Calculated properties

With DFT-r2SCAN, we obtain for AgSbSe2 (C2/c) an elastic constant C11 of 63.2 GPa, an elastic constant C12 of 26.2 GPa, an elastic constant C13 of 28.4 GPa, an elastic constant C22 of 49.7 GPa, an elastic constant C23 of 14.7 GPa and an elastic constant C33 of 87.0 GPa.